In2SbAs [P-4m2, no. 115] by DFT-PBE (remark: doubtful: it includes the strain energy of another functional's geometry) -> mixing enthalpy with respect to F-43m InAs and F-43m InSb 21.07 meV/atom